{"compound": "akimotoite (MgO₃Si)", "method": "PBE+D3(BJ)", "remark": "doubtful: it includes the strain energy of another functional's geometry", "formation energy [eV atom⁻¹]": -2.83, "experimental value": "formation enthalpy -1486.6 kJ/mol (ilmenite, 298.15 K)"}
{"compound": "SSeTi", "space_group": "#186", "system": "free-standing 2D crystal, 1-layer slab", "method": "PBE+D3(BJ)", "formation energy [eV atom⁻¹]": -1.17}